DFT results

1. fluorite-type AuIn2, Ti incorporated on the In sublattice, sublattice concentration 1/16: r²SCAN (remark: doubtful) substitution energy 0.34 eV
2. Y2Ni6Al3Tl (space group #12): r²SCAN volume 15.4 Å³/atom
3. LaTi2Ga4 (space group I4/mmm), (100) surface, 6.8 Å film: HSE06 (remark: doubtful: it includes the strain energy of another functional's geometry) surface energy 1.45 J/m2
4. CoPd5 (space group #155), Ru incorporated on the Co sublattice, sublattice concentration 1/4: r²SCAN substitution energy 0.46 eV
5. LaCrS3 (space group #62): HSEsol largest spin moment on one atom 2.976 μB
6. YBiV2O8 (space group #119): HSE06 elastic Debye temperature 412.0 K
7. Ti2Bi (space group #139), (100) surface, 6.1 Å thick film: r2SCAN+SOC surface energy 1.36 J/m2
8. Ta5W (space group #123), (110) surface, 4.6 Å thick film: r²SCAN (remark: doubtful) density of states within about 0.2 eV of the Fermi level 1.230 states/eV per atom